First-principles data

Task: estimate the r2SCAN+rVV10 result for Tl2Ca3I8 (C2/m, monoclinic).
Answer: average volume per atom 43.8 Å^3/atom

Q: What does r2SCAN+U give for cryolite-type Na3CrF6?
A: The elastic shear modulus is 28.3 GPa, the tensile modulus is 72.3 GPa, the Poisson's ratio ν is 0.28, the theoretical density is 3.21 g/cm3, the hydrostatic bulk modulus is 54.0 GPa and the universal elastic anisotropy (A_U) is 0.29.

Q: What does r²SCAN give for Zr2Mn3 (Fdd2)?
A: The mean Bader atomic volume of zirconium is 16.9 Å^3 and the mean Bader atomic volume of manganese is 18.7 Å^3.

Q: What does r²SCAN give for Mg2Pd2Pt3 (C2/m)?
A: The g(E_F) is 0.66 per eV per atom.